Q: What does rev-vdW-DF2 give for *WOF → *WF + *O over W(110) (remark: this method puts whole depositions too far uphill)?
A: The energy change of the surface reaction, each species adsorbed on its own is -0.12 eV.

Q: What does rev-vdW-DF2 give for the reaction Ru(CH2CHCHCH2)(PhEt)* → Ru(cyclo[C(CHCH3)CHCHCHCHCH])(CH2CHCHCH2)* + H* on Ru(0001) precovered with 7.5 NH per nm² (1.59 nm² cell, PhEt: ethylbenzene)?
A: The C-H bond length in the transition state (breaking bond) is 1.59 Å, the rigid-slab imaginary frequency at the first-order saddle point, given as a positive number is 892 1/cm, the net atomic Bader charges summed over the adsorbate in the transition state is -0.28 e and the ZPVE correction to the forward barrier height is -0.17 eV.